Computed values

At the HSEsol level, N$_\text{O}$ (site 1 of 3) in O5 Se2 Zn1 (Pbcn, no. 60) (site fraction 1/20) shows a calculated largest gap near E$_{F}$ of 2.806 eV, a calculated energy gap between occupied and unoccupied states of 1.205 eV, a total spin magnetic moment of the cell of 1 Bohr magnetons and a largest atomic spin magnetic moment of 0.469 Bohr magnetons.